Computed values

MACE-MPA-0 (machine-learned potential) predicts that KRbSn2S3 [#166] has a formation energy of -0.73 eV per atom.